Calculations on Bi_Ge at the perfect screw dislocation in Ge (Fd3̄m) (Burgers vector 1/2⟨110⟩, line along ⟨110⟩, core structure: glide set, reconstructed with a double period, one defect per 16.1 Å of line) with DFT (r2SCAN) (remark: this method missed its lab check in Si; the clean core has a lower form, which was corrected for) yield a binding energy to the dislocation (positive if they attract, Fermi level 0.05 eV above the valence band) of 0.38 eV and a binding energy to the dislocation (positive if they attract, Fermi level 0.15 eV above the valence band) of 0.42 eV. Calculations on the reaction F* + H* → HF(g) (recombinative desorption) at the two atoms of one dimer (Si-F and Si-H) on clean Si(001)-(2×1) apart from the reaction site (2.36 nm² cell) with HSE06-D3(BJ)//r2SCAN+rVV10 (remark: not checked against measurements) yield a reaction energy (to the separated products) of 2.89 eV. With DFT (r2SCAN), we obtain for PtSi (Pnma) (MnP-type structure, axes b < a < c, in tension along [010], other stresses relaxed) (remark: in r2SCAN the structure is unstable, or nearly so, even before it's strained) a volume change (at 1% tensile strain) of 0.3 %, a volume change (at 2.5% tensile strain) of 0.8 %, a volume change (at 5% tensile strain) of 1.6 %, a volume change (at 7.5% tensile strain) of 2.5 %, a volume change (at 10% tensile strain) of 3.4 % and a volume change (at 12.5% tensile strain) of 4.2 %. With LAK on r2SCAN geometries, we obtain for a Zn atom (bonded to 4 O; 3.43 Å from the defect) at an O vacancy (charge 0; the missing O was bonded to 1 Ga and 2 Zn; nearest metals Zn at 1.6 Å, Zn at 1.6 Å, Ga at 1.6 Å, Zn at 3.2 Å and Zn at 3.4 Å) in amorphous Ga-Zn mixed oxide with a molar Ga-to-Zn ratio of 1:5 (remark: such values missed their lab check; a learned potential made the glass) a quadrupole coupling C_Q of ⁶⁷Zn of 22.2 MHz. With r2SCAN with half a core hole, we obtain for an O atom (neighbours Ga at 1.85 Å (which has 4 O), Ga at 1.86 Å (4 O), In at 2.16 Å (5 O)) in amorphous In-Ga mixed oxide with a molar In-to-Ga ratio of 1:5 (defect-free, quenched sample 2, 1 eV broadening, energy scale calibrated to ZnO's measured peak) (remark: such values missed their lab check; a learned potential made the glass) an onset of the O K-edge absorption (where the cross-section reaches 0.25 Mb) of 532.60 eV, a centroid of the O K-edge absorption (over 528 to 548 eV) of 539.09 eV, a peak energy of the O K-edge absorption (1st of 4 peaks) of 534.8 eV, a peak energy of the O K-edge absorption (2nd of 4 peaks) of 538.1 eV, a peak energy of the O K-edge absorption (3rd of 4 peaks) of 541.2 eV and a peak energy of the O K-edge absorption (4th of 4 peaks) of 546.2 eV. Calculations on Ga on B's site at the coherent twin boundary on (111) in BAs (F-43m) (a rotation twin, charge 0) with r2SCAN (VASP) yield a Bader charge of Ga (on the site nearest the fault plane) of 0.6 e, a shortest Ga-As distance (on the site nearest the fault plane) of 2.297 Å, a displacement of Ga off its site (on the site nearest the fault plane) of 0.01 Å, a Bader charge of Ga (far from the fault) of 0.6 e, a shortest Ga-As distance (far from the fault) of 2.295 Å and a displacement of Ga off its site (far from the fault) of 0.00 Å. With DFT (r2SCAN), we obtain for a gold atom occupying a zirconium lattice site in monoclinic ZrO₂ (P2₁/c) (charge -1) (remark: such values missed their lab check, which had only other elements) an initial-state Zr 3d binding-energy shift from the perfect crystal (one atom 4.0 Å from the defect's centre) of -0.49 eV. Calculations on the reaction MoOBr3* → MoOBr2* + Br* on Si-terminated Mo5Si3(110) with rev-vdW-DF2 (remark: this method missed its lab check; the barrier may be too low, as DFT didn't follow the whole path) yield an activation barrier from the adsorbed reactant of 0.25 eV. Calculations on an aluminum atom occupying a silicon lattice site neighboring a boron atom occupying a carbon lattice site in 4H-SiC (4H polytype, charge -1, spin 1/2, on the hexagonal site of Si and the quasi-cubic site of C, about Cs symmetry, nucleus: C with 4 Si at 1.87 to 1.91 Å, 2.98 Å from the atom with the most spin, mean of 2 alike) with hybrid DFT (HSE06) yield an isotropic ¹³C hyperfine coupling a of 16.9 MHz, an axial ¹³C hyperfine coupling b (A∥ = a + 2b) of 5.49 MHz, a net spin on the atom (in its Voronoi cell) of 0.051 electrons, a net s spin on the atom (in its PAW sphere) of 0.004 electrons and a net p spin on the atom (in its PAW sphere) of 0.029 electrons. Calculations on adsorbed CH₃CH(CH₃)NH on Co/Si-terminated CoSi₂(110) with r2SCAN+rVV10//rev-vdW-DF2 (remark: the same calculation in rev-vdW-DF2 missed its lab check) yield a formation energy (against CH4(g), NH3(g) and H2(g)) of 0.77 eV. Calculations on the etch step (*O)2Si(OH)2 + HF(g) + HF(g) → (*O)SiF(OH)2 + *OH + HF(g) (HF breaking the Si-O back bond, with a second HF as the proton's relay) on OH-terminated a-SiO₂, 4.1 OH/nm² (at a site where one Si atom starts bonded to O at 1.60, O at 1.63, O at 1.64, O at 1.64 Å, 1.45 nm² cell) with transition-state theory on HSE06-D3(BJ)//r2SCAN+rVV10 (remark: r2SCAN+rVV10 missed its lab check on barriers; a higher saddle may lie on the way; one patch of a glass that a learned potential made; one site of one small amorphous model; the surface is metastable, as it has a lower form) yield a log10 of the rate constant of crossing the barrier in s⁻¹ (from the adsorbed state, 25 °C) of -12.2, a log10 of the rate constant of crossing the barrier in s⁻¹ (from the adsorbed state, 250 °C) of -2.1 and a log10 of the rate constant of crossing the barrier in s⁻¹ (from the adsorbed state, 600 °C) of 3.2. Calculations on B–O bond scission by F⁻(aq) in the BF₂–OSi(OH)₃ cluster model of borosilicate glass (3 further explicit waters, etchant at 1 mol/L, associative path) with ωB97M-V/SMD//B3LYP-D4 (remark: this method missed its lab check; the vibrations don't confirm a saddle) yield a gas-phase electronic part of the Gibbs energy barrier at 25 °C of 71.0 kJ/mol, a continuum solvation part of the Gibbs energy barrier at 25 °C of 36.4 kJ/mol, a zero-point part of the Gibbs energy barrier at 25 °C of -5.9 kJ/mol, a thermal enthalpy part of the Gibbs energy barrier at 25 °C of 0.5 kJ/mol and an entropic (-TΔS) part of the Gibbs energy barrier at 25 °C of -5.3 kJ/mol. With hybrid DFT (HSE06), we obtain for Si dangling bond (Ge, O, Si back bonds) near the interface in HfO₂/SiO₂/Si₀.₇₅Ge₀.₂₅(001) strained to match Si (0.6 Å into the Si0.75Ge0.25 from interface 1, the upper (001) face of Si0.75Ge0.25 against SiO2, total charge 0, reaction: Si-H + H2S → Si-SH + H2) (remark: one path at one site in one model; the molecule starts bonded to another atom; an end point may not be fully relaxed; the reactants have a lower arrangement; not checked against measurements) an energy of the initial state relative to the neutral passivated site alone and H2S in the gas of -0.74 eV. Calculations on a dangling bond on an In atom bonded to two P and one O, close to the interface of In-terminated InP(001) with HfO₂ (0.9 Å into the InP from interface 2, the lower cation-terminated (001) face of InP against HfO2, total charge 0, reaction: In-H → bare In + H in a nearby bond) with HISS + transition-state theory with a kT/h prefactor (remark: one path at one site in one model; the atom ends bonded to another, not bare; the bonds that change differ from those named; the products have a lower arrangement; not checked against measurements) yield a log10 of the zero-point-corrected reverse rate per second (at 125 °C) of 2.6 and a log10 of the zero-point-corrected reverse rate per second (at 400 °C) of 7.1. Calculations on the band of the Hf-N stretch of NH2 bonded to two Hf (one mode per cell) at the reacting site after the step N-H* + MoO2Cl2 → N-MoO2Cl* + HCl on aminated monoclinic HfO2(001), with 3.8 bridging NH2 and 3.8 bridging OH per nm² (1.1 nm² cell) with rev-vdW-DF2 (remark: such values missed their lab check in r2SCAN+rVV10; the product may have lower forms; less sure, as it couples to atoms that were held) yield a harmonic wavenumber of 490 cm-1. With ωB97X-D3(BJ), we obtain for the transition state of the gas-phase ligand exchange Rh(acac)(cod) + Al(CH3)2Cl → Rh(cod)Cl + Al(acac)(CH3)2 (singlet path, step 1 of 2; acac: acetylacetonate, cod: 1,5-cyclooctadiene) a Rh-O distance (bond that the reaction breaks) of 2.11 Å, a Rh-O Mayer bond order (bond that the reaction breaks) of 0.23, a Al-Cl distance (bond that the reaction breaks) of 2.21 Å, a Al-Cl Mayer bond order (bond that the reaction breaks) of 0.89, a Rh-Cl distance (bond that the reaction forms) of 3.39 Å and a Rh-Cl Mayer bond order (bond that the reaction forms) of 0.11.